{"compound": "monoclinic La₃Cu₂Al₃", "space_group": "P2₁/m", "system": "zinc at the aluminum position (Zn_Al) (9-fold site), 1 out of 12", "method": "PET-MAD-S 1.6 (machine-learned potential)", "substitution energy [eV]": 0.15}
{"compound": "Zn2TiO4", "space_group": "P4322", "system": "Cu substituting for Zn (6-fold site), 1 in 8", "method": "PBEsol", "substitution energy [eV]": 2.06}